DFT results

r2SCAN+SOC gives the (001) surface plane of orthorhombic LaSc2Ga4 (Immm, orthorhombic) (d_slab = 8.8 Å) a work function of 3.27 eV.

r²SCAN gives Ga on the Zr site (4-fold site) in tetragonal Zr3GeO8 (I-42m, tetragonal) (1 of 12 replaced) a net spin moment of the cell of 0.999 μB and a largest spin moment on one atom of 0.093 μB.